DFT-r2SCAN run on amorphous ternary oxide containing indium and gallium in a mole ratio of 1 to 5, O atom (bonded to 3 Ga; to 1 In and 3 Ga without the defect; 2.81 Å from the defect) at an O vacancy (charge +2; the missing O was bonded to 3 Ga; nearest metals Ga at 2.1 Å, Ga at 2.5 Å, Ga at 2.8 Å, Ga at 3.1 Å and Ga at 3.2 Å) (remark: not checked against measurements; a learned potential made the glass; without the cell's charged background, about 0.2 eV higher per unit of positive charge; with the core hole its sign may differ) finished: initial-state oxygen 1s core-electron binding energy minus its mean value in the film without defects = -0.17 eV, initial-state O 1s core-level binding energy shift relative to the same atom in the defect-free structure = 0.17 eV
DFT-r2SCAN run on amorphous 3:1:1 indium-gallium-zinc oxide, O atom (bonded to 1 In and 2 Ga; 3.97 Å from the defect) at an O vacancy (charge 0; the missing O was bonded to 1 In and 2 Ga; nearest metals In at 1.4 Å, Ga at 1.8 Å, Ga at 2.3 Å, In at 3.5 Å and In at 3.5 Å) (remark: not checked against measurements; a learned potential made the glass; it may ionize in a larger cell; with the core hole its sign may differ) finished: initial-state oxygen 1s core-electron binding energy minus its mean value in the film without defects = -0.28 eV, initial-state O 1s core-level binding energy shift relative to the same atom in the defect-free structure = 0.27 eV
DFT-r2SCAN run on amorphous 10:1:1 indium-gallium-zinc oxide, O atom (bonded to 4 In; to 3 In without the defect; 2.74 Å from the defect) at an O vacancy with one H 2.5 Å away (charge -1; as H on metal; the missing O was bonded to 2 In and 1 Ga; the metals nearest to the vacant site are In at 1.4 Å, Ga at 1.6 Å, In at 2.2 Å, In at 3.2 Å and In at 3.5 Å) (remark: not checked against measurements; a learned potential made the glass; metals trap two of the electrons, and in HSE06 such forms are almost never as stable as charge +1; without the cell's charged background, about 0.2 eV higher per unit of positive charge; with the core hole its sign may differ) finished: initial-state oxygen 1s core-electron binding energy minus its mean value in the film without defects = 0.23 eV, initial-state O 1s core-level binding energy shift relative to the same atom in the defect-free structure = 0.39 eV
DFT-r2SCAN run on amorphous 2:1:3 indium-gallium-zinc oxide, O atom (bonded to 4 In; 2.99 Å from the defect) at interstitial H (charge +1; as a hydroxyl; nearest metals Zn at 2.5 Å, Zn at 2.5 Å, Zn at 2.6 Å, In at 2.7 Å and In at 3.2 Å) (remark: not checked against measurements; a learned potential made the glass; includes a lasting rearrangement of the glass; without the cell's charged background, about 0.2 eV higher per unit of positive charge; with the core hole its sign may differ) finished: initial-state oxygen 1s core-electron binding energy minus its mean value in the film without defects = 0.26 eV, initial-state O 1s core-level binding energy shift relative to the same atom in the defect-free structure = 0.10 eV
DFT-r2SCAN run on amorphous In-Ga-Zn oxide (In:Ga:Zn = 3:2:1), O atom (neighbours Ga at 1.93 Å (which has 4 O), In at 2.17 Å (5 O), In at 2.19 Å (5 O), In at 2.20 Å (5 O); 3.79 Å from the defect) at an O vacancy holding one H (charge +1; as H on metal; the missing O was bonded to 3 In; nearest metals In at 2.0 Å, In at 2.5 Å, In at 3.2 Å, In at 3.3 Å and Ga at 3.5 Å) (remark: not checked against measurements; a learned potential made the glass; without the cell's charged background, about 0.2 eV higher per unit of positive charge; with the core hole its sign may differ) finished: initial-state oxygen 1s core-electron binding energy minus its mean value in the film without defects = 0.63 eV, initial-state O 1s core-level binding energy shift relative to the same atom in the defect-free structure = 0.36 eV
DFT-r2SCAN run on amorphous ternary oxide containing gallium and zinc in a mole ratio of 1 to 5, O atom (bonded to 4 Zn; 2.46 Å from the defect) at an O vacancy holding one H (charge -1; as H on metal; the missing O was bonded to 1 Ga and 3 Zn; nearest metals Ga at 1.6 Å, Zn at 1.7 Å, Zn at 2.1 Å, Zn at 2.2 Å and Zn at 3.0 Å) (remark: not checked against measurements; a learned potential made the glass; it may ionize in a larger cell; metals trap two of the electrons, and in HSE06 such forms are almost never as stable as charge +1; without the cell's charged background, about 0.2 eV higher per unit of positive charge; with the core hole its sign may differ) finished: initial-state oxygen 1s core-electron binding energy minus its mean value in the film without defects = -0.33 eV, initial-state O 1s core-level binding energy shift relative to the same atom in the defect-free structure = 0.06 eV
DFT-r2SCAN run on glassy Ga₂O₃, O atom (bonded to 3 Ga; 3.95 Å from the defect) (the higher in shift of 2 such) at interstitial H (charge +1; as a hydroxyl; nearest metals Ga at 2.4 Å, Ga at 2.5 Å, Ga at 2.7 Å, Ga at 3.0 Å and Ga at 3.5 Å) (remark: not checked against measurements; a learned potential made the glass; includes a lasting rearrangement of the glass; without the cell's charged background, about 0.2 eV higher per unit of positive charge; with the core hole its sign may differ) finished: initial-state oxygen 1s core-electron binding energy minus its mean value in the film without defects = -0.28 eV, initial-state O 1s core-level binding energy shift relative to the same atom in the defect-free structure = 0.25 eV
DFT-r2SCAN run on amorphous 1:1:4 indium-gallium-zinc oxide, O atom (bonded to 1 In, 2 Ga and 1 Zn; 2.83 Å from the defect) at an O vacancy holding one H (charge -1; as H on metal; the missing O was bonded to 1 In and 2 Zn; nearest metals Zn at 1.6 Å, Zn at 1.8 Å, In at 1.8 Å, Zn at 2.8 Å and In at 2.9 Å) (remark: not checked against measurements; a learned potential made the glass; metals trap two of the electrons, and in HSE06 such forms are almost never as stable as charge +1; without the cell's charged background, about 0.2 eV higher per unit of positive charge; with the core hole its sign may differ) finished: initial-state oxygen 1s core-electron binding energy minus its mean value in the film without defects = 0.29 eV, initial-state O 1s core-level binding energy shift relative to the same atom in the defect-free structure = 0.04 eV